Calculations on κ-AlCFe3 in Pm-3m with DFT (PBE) yield a net spin moment of 0.60 Bohr magnetons per atom.

With DFT (PBEsol), we obtain for nickel (remark: doubtful) a net spin moment of 0.60 Bohr magnetons per atom. When it is measured, the saturation moment per atom is 0.606 μB (at absolute zero).